DFT results

[PBE] HfTiSi₂O₈ [Pm, monoclinic], biaxially strained by -2% in the (001) plane: lattice constant a = 4.361 Å, lattice constant b = 2.859 Å, lattice constant c = 9.266 Å, density = 5.902 g/cm³, mean distance to the nearest neighbour = 1.853 Å, shortest distance from Ti to its first shell of neighbours = 1.905 Å
[PBEsol] Mn₂AuAl [Pmmm, orthorhombic], biaxially strained by -1.5% in the (001) plane: lattice constant a = 2.760 Å, lattice constant b = 3.648 Å, lattice constant c = 5.488 Å, density = 10.03 g/cm³, mean distance to the nearest neighbour = 2.630 Å, shortest distance from Au to its first shell of neighbours = 2.707 Å
[PBE] Ag₂CuSn [P3m1, trigonal], at 5 gigapascals: lattice constant a = 3.030 Å, lattice constant c = 8.891 Å, density = 9.346 g/cm³, mean distance to the nearest neighbour = 2.741 Å, shortest distance from Cu to its first shell of neighbours = 2.671 Å, longest distance from Cu to its first shell of neighbours = 3.030 Å
[r2SCAN] Hf8C3N3 [C2/m], C2/m order with 33% unlike pairs: lattice constant a = 10.26 Å, lattice constant b = 4.559 Å, lattice constant c = 9.103 Å, density = 13.10 g/cm³, mean distance to the nearest neighbour = 2.234 Å, β of the conventional cell = 116.3 °
[PBEsol] CuCoNi₂Al₄ [Pmmm, orthorhombic], under uniaxial strain of -1% in the [010] direction: lattice constant a = 2.873 Å, lattice constant b = 5.686 Å, lattice constant c = 5.808 Å, density = 6.088 g/cm³, mean distance to the nearest neighbour = 2.472 Å, shortest distance from Cu to its first shell of neighbours = 2.521 Å
[PBE] Nb₃FeAl₂C [Fd3̄m, cubic]: lattice constant a = 11.65 Å
[PBE] Sr2HfSnO6 [C2/m], at 1.5 GPa: lattice constant a = 9.998 Å, lattice constant b = 5.787 Å, lattice constant c = 5.811 Å, density = 6.896 g/cm³, mean distance to the nearest neighbour = 2.164 Å, shortest distance from Sn to its first shell of neighbours = 2.079 Å
[PBEsol] L10 FePd, in the ferromagnetic phase: lattice constant a = 2.665 Å, lattice constant c = 3.709 Å, density = 10.22 g/cm³, mean distance to the nearest neighbour = 2.644 Å [expt.: FePd (L1_0, P4/mmm): a = 2.73, c = 3.73 Å (small primitive tetragonal cell)]